Simulation summary

Crystal & Space group & Case & Method & Remark & Result \\
\hline
aqueous reaction with reactants NH2OH and GeH(OH)(GeH3)2 and products GeH(OH)(GeH3)(ONH2) and GeH4 & - & 1 mol dm⁻³ in pure water, undissociated forms, no explicit solvent & DLPNO-CCSD(T)/CBS//B3LYP-D4 plus ωB97M-V/SMD solvation & checked against only a few measurements & free-energy change ΔG from reactants to products at 25 °C -4.7 kJ mol⁻¹ \\
Ir & Fm-3m & Mn-H pair (Mn on Ir's site and interstitial H), 108-site supercell & RPBE on rescaled r²SCAN geometries & not checked against measurements & E_bind for the most energetically favourable geometry found (positive if bound) 0.146 eV \\
cubic Y2O3 & Ia-3, cubic & Ge_Y-O_i complex, charge +2, spin 1/2, on the Y site with 6 O at a mean 2.28 Å, about C1 symmetry, nucleus: Y with 6 O at 2.21 to 2.41 Å, 2.33 Å from the atom with the most spin & DD-PBE0 on HSE06 geometries & the isotropic part lacks core polarization & isotropic HFCC of ⁸⁹Y 5.42 MHz; Y-89 axial HFCC b (A∥ = a_iso + 2b) 0.19 MHz \\
OH-covered SiO2 (0001) surface (α-quartz model) with 9.7 silanediol-type hydroxyls per nm², counted as OH & - & etch step (*O)2Si(OH)2 + HF(g) + NH3(g) → (*O)2SiF(OH) + H2O(g) + NH3(g) (HF replacing OH, with NH3 as the proton's relay), 1.44 nm² surface cell & ωB97M-V//r²SCAN+rVV10 & r2SCAN+rVV10 missed its lab check on barriers; a barrierless path may exist; a higher saddle may lie on the way; the saddle covers only a later part of the step; the saddle covers only part of the step; the saddle may be that of another motion & reverse barrier from the adsorbed products 0.37 eV \\
Mo & Im-3m & solute Au on the (110) surface, unreconstructed, with the step along [1-11], on the vicinal (5 4 -1) surface with terraces 11.5 Å wide, one Au per 8.1 Å of step, with Au in place of a top-layer Mo atom at the step's foot & PBEsol & - & vertical distance above the unrelaxed step edge -1.71 Å; lateral distance from the unrelaxed step edge (positive towards the lower terrace) 1.62 Å; closest Au-Mo contact 2.67 Å \\
amorphous Hf2Si2O5N2 & - & reaction Hf-O + H2 → Hf-H + H-O of one molecule with one Hf-O bond, at one 2.11 Å bond picked as typical, with the attacked Hf bonded to 4 O and 2 N, and the leaving O to 1 Si and 2 Hf at angles of 97° and 100° to the bond & r²SCAN+rVV10 & this method missed its lab check on reaction energies; a learned potential made the glass; other bonds change too; the search is unsure in glasses with a metal; the search may have missed a lower form & energy of reaction from the separated gas molecule and glass, negative when energetically favored 2.35 eV \\
amorphous InGaZnO_x (In/Ga/Zn molar ratio 2/1/2) & - & O atom (bonded to 1 In, 1 Ga and 2 Zn; 3.32 Å from the defect) at an O vacancy holding two H (charge +2; as one H on metal and a hydroxyl; the missing O was bonded to 2 In and 1 Zn; nearest metals In at 1.8 Å, Zn at 2.5 Å, Zn at 2.7 Å, In at 2.8 Å and Zn at 3.2 Å) & HSE06 on r²SCAN geometries & such values missed their lab check; a learned potential made the glass; the structure isn't a minimum in HSE06; includes a lasting rearrangement of the glass & ¹⁷O NMR quadrupolar coupling parameter C_Q 1.82 MHz \\
gas-phase conversion of GeCl4 to GeCl3NHN(CH3)2 via protonolysis by (CH3)2NNH2 with release of HCl & - & - & ωB97X-D3(BJ) & - & distance between the Ge and Cl atoms of the reacting bond in the first reactant 2.11 Å; Ge–Cl Mayer bond order in the first reactant (reacting bond) 1.12; Hirshfeld charge q_Ge in reactant 1 0.42 e; R_H–N (reacting bond in reactant 2) 1.01 Å; H-N Mayer BO (reacting bond, reactant 2) 0.99 \\
a-GaZnO (Ga:Zn = 5:1) & - & hydroxyl's O at interstitial H (charge +1) & HSE06 on r²SCAN geometries & such values missed their lab check; a learned potential made the glass; some sites include a lasting rearrangement of the glass & ¹⁷O NMR quadrupolar coupling magnitude abs(C_Q), averaged over the 4 sites with 1 O–Ga and 1 O–Zn bonds each 6.55 MHz \\
bilayer of GaSe-type GaInS2 (S-In-Ga-S from the bottom) on SnSe2 in AbC BaaB stacking & - & stacking sequence read from the bottom up, capital letters denote anions, lattice-matched by strain & rev-vdW-DF2 & not checked against measurements & VBM energy with the top-side vacuum level set to zero -5.794 eV; conduction band minimum relative to the top vacuum level -5.204 eV \\
hydroxylated monoclinic HfO2(001), with 7.6 bridging OH per nm² & - & reaction O-H* + SiH(NMe2)3 → O-SiH(NMe2)2* + HNMe2 (first ligand exchange), 1.06 nm² cell & r²SCAN+rVV10 & charges from the smooth valence density & QTAIM charge on the reacting H atom at the transition state 0.65 e; QTAIM charge on the reacting Si atom at the transition state 3.00 e; QTAIM charge on the reacting N atom at the transition state -1.46 e \\
an As vacancy with added H near the interface of Al2O3 on As-terminated GaAs(001) & - & 0.7 Å into the GaAs from interface 1, the upper As-terminated (001) face of GaAs against Al2O3 & r2SCAN & one site in one model; a metastable level in HSE06; the glass itself may hold the carrier; its depth differs with its charge; the same calculation in HSE06 missed its lab check & +2/+1 trap level above the GaAs valence band edge 0.34 eV \\
C on N's site with added H near the interface of Si3N4 on the polar faces of GaN & - & 1.4 Å from the Si3N4/Ga-face GaN(0001) interface (interface 1), on the GaN side & HSE06 & one site in one model; its depth differs with its charge; not checked against measurements & binding energy of H relative to a free H atom (positive if bound), charge state 0 before and after binding 4.37 eV; binding energy relative to an isolated H atom (positive if bound) with the Fermi level at the valence band maximum of GaN 4.03 eV; binding energy relative to an isolated H atom with the Fermi level at midgap of GaN (positive = bound) 3.79 eV; binding energy relative to an isolated H atom with the Fermi level at the conduction band minimum of GaN (positive = bound) 2.19 eV \\
nitrogen substituting for oxygen in amorphous indium gallium zinc oxide (In:Ga:Zn = 3:1:2) & - & original local environment of the O site: 2 Zn at 1.93 and 2.22 Å, 2 In at 2.17 and 2.26 Å & r2SCAN & a learned potential made the glass; not checked against measurements, and a related check on crystals missed; the RPA puts such levels lower in energy; one site in one model; includes a lasting rearrangement of the glass & transition level ε(-1/+1) measured down from the CBM 0.24 eV \\
amorphous InGaZnO_x (In/Ga/Zn molar ratio 1/1/2) & - & O atom (bonded to 2 In and 2 Zn; 3.27 Å from the defect) at an O vacancy holding two H (charge 0; as two H on metals; the missing O was bonded to 1 In, 1 Ga and 2 Zn; nearest metals In at 2.1 Å, Zn at 2.1 Å, Zn at 2.1 Å, Ga at 2.5 Å and Zn at 3.4 Å) & r2SCAN & such values missed their lab check; a learned potential made the glass & ¹⁷O NMR quadrupolar coupling parameter C_Q -0.89 MHz; asymmetry parameter η of the electric field gradient tensor 0.54 \\
intermediate in the aqueous oxidation of the Si-Si bond of Si(SiH3)2F-SiH3 (a cluster model of silicon) by H2O2 with NH3 & - & 3 further explicit waters, etchant at 1 mol/L, its parts already together, multistep oxidation; at this point: adduct & B3LYP-D4/C-PCM & - & Si–Si distance to the leaving group 2.354 Å; new Si–O bond length 1.894 Å; angle between the newly formed bond and the leaving-group bond 93 deg \\
tetragonal (P42/nmc) ZrO2 with Pr on 18.8% of the cation sites and compensating vacancies on 4.69% of the O sites & - & stress-free, one quasi-random Zr26Pr6O61 cell & LDA & not checked against measurements; the tetragonal cell is distorted, and is tetragonal only on average; nearer to cubic than to tetragonal & tr(ε∞)/3 5.35 \\
cubic Sc2O3 & Ia-3, cubic & N_O, total spin moment of 0 μB in the +1 charge state and 1 μB in the 0 charge state & r2SCAN & - & generalised configuration coordinate offset ΔQ between the +1 and 0 charge states 4.17 amu^½ Å; maximum ionic displacement between the +1 and 0 charge states 0.70 Å \\
clean (001) face of TiSi2 in the C54 structure & - & surface Si atom (bonded to H, Si and 4 Ti; level with the adsorbate-free surface's top heavy atom) beside reacted H2Se (split into HSe (on Si and Ti) and H (on Si and Ti)), at a coverage of 0.64/nm² & PBEsol ΔSCF on r²SCAN+rVV10 geometries & its lab check passed, but had no case like this; the thin slab distorts; the surface is metastable, as it has a lower form; other products may be lower & Si 2p3/2 BE (vs. EF, one-point calibration to experiment) 99.65 eV; Si 2p3/2 core-level shift with respect to the substrate line 0.49 eV \\
reaction H2* → 2 H* on Al-terminated Al3Ta(110) precovered with 21.5 H per nm² & - & surface cell area 1.4 nm² & optB88-vdW//rev-vdW-DF2 & the same calculation in rev-vdW-DF2 missed its lab check on clean surfaces' barriers; the layer rearranges into a higher form than its reference, and a lower one may exist; the barrier may be too high, as the path starts above the reactants' lowest state; the layer is metastable; the products may have a lower form, or attract & Ea,rev (from separately adsorbed products) 0.68 eV \\
sphalerite-type CdTe & - & Sn_Cd, minimum-energy configuration at every charge state & DD-r²SCAN & not checked against measurements & elastic dipole P at charge 0, with Pij = P δij (positive for expansion of the host) 5.3 eV \\
Ti2CN & I41/amd, tetragonal & vacancy-mediated migration of Mn, ordered compound, not a random alloy, X_Ti–V_Ti pair (X = migrating atom) & r2SCAN & not checked against measurements & impurity–vacancy binding energy (positive if attractive) 0.21 eV \\
interstitial Zn in amorphous Ru80P20 & - & relaxation started from the biggest holes in the network, averaged over sites & r2SCAN & a learned potential made the glass & Bader charge of Zn at the saddle point of the lowest-barrier hop 0.37 e; Bader volume of Zn at the saddle point of the lowest-barrier hop 10.9 Å^3; local magnetic moment of Zn at the transition state of the lowest-barrier jump 0 μ_B; shortest interatomic distance to Zn at the saddle point of the minimum-barrier jump 2.38 Å \\
the gas-phase protolysis TiF4 + CH3CH2OH → Ti(CH3CH2O)F3 + HF & - & - & transition-state theory with Eckart tunneling on PBE0-D3(BJ)//ωB97X-D3(BJ) & the same calculation in ωB97M-V missed its lab check on rates & log10 k at 100 °C (high-pressure limit, k in cm³ molecule⁻¹ s⁻¹) -16.2; log10 k at 200 °C (high-pressure limit, k in cm³ molecule⁻¹ s⁻¹) -15.8; log10 k at 300 °C (high-pressure limit, k in cm³ molecule⁻¹ s⁻¹) -15.5; log10 k at 400 °C (high-pressure limit, k in cm³ molecule⁻¹ s⁻¹) -15.3 \\
initially bare α-Al2O3(1-102), after replacing 6.6 O per nm² by S & - & 1.22 nm² cell & r²SCAN+rVV10 & a rebuilt layer, which a real surface needn't reach; from a provisional projection & mean ICOHP in the starting surface of the aluminum–oxygen back bonds that remain intact, surface Al subsequently bonded to 1 added S -4.79 eV; ⟨ICOHP⟩ of intact Al–O backbonds, after modification, surface Al with 1 added S -4.79 eV \\
a-InGaO (In:Ga = 2:1) & - & O atom (bonded to 2 In and 1 Ga at 1.86 to 2.09 Å), defect-free quenched configuration #7 & HSE06 on r²SCAN geometries & such values missed their lab check; a learned potential made the glass & ¹⁷O NMR quadrupolar coupling parameter C_Q 5.45 MHz \\
perovskite BiAlO3 & - & stress-free, space group R3c, pseudocubic axes a ≤ b ≤ c & r²SCAN+rVV10 & this method missed its lab check; the cell is polar, so this may be a frozen ferroelectric's response & relative contribution of the soft mode to the lattice dielectric constant along a 0.22; ratio of the soft-mode dielectric strength to the ionic permittivity along b 0.22 \\
reaction RhCl(CO)2* + Si* → Rh(CO)2* + SiCl* on Si-terminated MnP-type RhSi(011) (axes b < a < c) precovered with 12.6 Si per nm² & - & surface cell area 1.58 nm² & RPBE//rev-vdW-DF2 & the surface itself rearranges; an adsorbed state may be short-lived; it may split as it lands; the search may have missed a lower arrangement of the layer & Ea relative to separately adsorbed reactants 0.47 eV \\
VSi2 & P6222 & interstitial N, most stable site, N next to 2 Si and 3 V, N taken from N2 gas & r²SCAN+rVV10 on rescaled r²SCAN geometries & not checked against measurements & E_sol (no ZPE) 1.65 eV; impurity solution energy after r2SCAN zero-point correction 1.70 eV \\
Mg replacing Ga, plus added H, near the interface of an amorphous HfO2 layer on amorphous InGaZnO4 & - & at a depth of 3.1 Å in amorphous InGaZnO4 from interface 1 & r2SCAN & one site in one model; its depth differs with its charge; not checked against measurements & hydrogen binding energy (positive when bound, relative to the free atom) for EF at the top of the valence band of amorphous InGaZnO4 5.03 eV \\
wurtzite Zn0.67Mg0.33O with Sr on 4.17% of the cation sites & - & stress-free, one quasi-random Zn30Mg16Sr2O48 cell, lowest unconstrained path found for polarization reversal in 48 formula units & HSE06 on r²SCAN+rVV10 geometries & - & calculated energy band gap (at the transition state) 3.39 eV \\
silicon-rich amorphous SiN:H network in which H makes up 13% of the atoms (Si52N56H16 cell) & - & reaction Si-Si + HCl → Si-Cl + H-Si of one molecule with one Si-Si bond, one bond (d = 2.6 Å) picked for its low-lying product, attacked Si with 2 N and 2 Si neighbours, leaving Si with 1 N and 3 Si neighbours at 109°, 112°, 126° to the bond & r²SCAN+rVV10 & this method missed its lab check on reaction energies; the glass is a bond-switching model; the molecule splits at another bond first & Gibbs free energy of reaction at 25 °C with each gas at 1 bar -0.46 eV; Gibbs free energy of reaction at 400 °C with each gas at 1 bar 0.14 eV; Gibbs free energy of reaction at 900 °C with each gas at 1 bar 0.91 eV \\